polar orthorhombic (Pca21) ZrO2 with In on 3.12% of the cation sites and Nb on 3.12% of the cation sites, stress-free, one quasi-random Zr30InNbO64 cell; r2SCAN+rVV10 (remark: not checked against measurements); Hill bulk modulus 206 GPa; Hill shear modulus 107 GPa
Pca21-phase Hf0.5Zr0.5O2 with silicon on 3.12% of its cation sites and charge-uncompensated vacancies on 1.56% of its O sites, stress-free, one quasi-random Zr16Hf15SiO63 cell; r2SCAN+rVV10 (remark: not checked against measurements); Hill bulk modulus 201 GPa; Hill shear modulus 107 GPa
polar Pca2₁ HfO2 with cation-site Ta and anion-site N fractions of 12.5% and 6.25% respectively, stress-free, one quasi-random Hf28Ta4O60N4 cell; LDA (remark: not checked against measurements); Hill bulk modulus 245 GPa; Hill shear modulus 122 GPa
Al,F-codoped monoclinic Hf0.5Zr0.5O2 (P21/c) with Al on 12.5% of cation sites and F on 6.25% of anion sites, stress-free, one quasi-random Hf14Zr14Al4O60F4 cell; r2SCAN+rVV10 (remark: not checked against measurements); Hill bulk modulus 209 GPa; Hill shear modulus 88 GPa
orthorhombic Pca21 ZrO2 in which La takes 12.5% of the metal sites by filling one adjacent metal plane after another normal to the a axis and 3.12% of the O atoms are removed to balance the charge, stress-free, Zr28La4O62 cell; r2SCAN+rVV10 (remark: not checked against measurements; a more distorted form of the stress-free polar phase is lower); Hill bulk modulus 175 GPa; Hill shear modulus 75 GPa
t-phase ZrO2 (P42/nmc) with 12.5 cation % Ge filled layer by layer into adjacent cation planes stacked along [100] of the polar phase, stress-free, Zr28Ge4O64 cell; r2SCAN+rVV10 (remark: not checked against measurements; the tetragonal cell is distorted, and is tetragonal only on average); Hill bulk modulus 203 GPa; Hill shear modulus 72 GPa
polar Pca2₁ HfO2 with cation-site Y and anion-site F fractions of 12.5% and 6.25% respectively, stress-free, one quasi-random Hf28Y4O60F4 cell; LDA (remark: not checked against measurements); Hill bulk modulus 229 GPa; Hill shear modulus 109 GPa
monoclinic Hf0.5Zr0.5O2 (P21/c) alloyed with Ga and Nb at 12.5% and 12.5% of the metal sites, respectively, stress-free, one quasi-random Hf12Zr12Ga4Nb4O64 cell; r2SCAN+rVV10 (remark: not checked against measurements); Hill bulk modulus 200 GPa; Hill shear modulus 83 GPa
tetragonal (P42/nmc) Hf0.5Zr0.5O2 with Y on 6.25% of the cation sites, compensating vacancies on 1.56% of the O sites and uncompensated vacancies on 3.12% of the O sites, stress-free, one quasi-random Hf15Zr15Y2O61 cell; r2SCAN+rVV10 (remark: not checked against measurements); Hill bulk modulus 188 GPa; Hill shear modulus 64 GPa
polar orthorhombic (Pca21) Hf0.5Zr0.5O2 with Mg on 6.25% of the cation sites and compensating vacancies on 3.12% of the O sites, stress-free, one quasi-random Hf15Zr15Mg2O62 cell; r2SCAN (remark: not checked against measurements); Hill bulk modulus 204 GPa; Hill shear modulus 97 GPa
polar orthorhombic (Pca21) ZrO2 with Ba on 9.38% of the cation sites and compensating vacancies on 4.69% of the O sites, stress-free, one quasi-random Zr29Ba3O61 cell; HSE06 (remark: not checked against measurements; the polar phase is strongly distorted); Hill bulk modulus 160 GPa; Hill shear modulus 69 GPa
polar orthorhombic (Pca21) ZrO2 with Fe on 18.8% of the cation sites and compensating vacancies on 4.69% of the O sites, stress-free, one quasi-random Zr26Fe6O61 cell; HSE06 (remark: not checked against measurements); Hill bulk modulus 146 GPa; Hill shear modulus 71 GPa